{"formula": "tetragonal Li2Hg3", "sg": "P4/mbm, no. 127", "xc": "r2SCAN, from the optical spectrum", "free-carrier plasma frequency ωp [eV]": 6.27}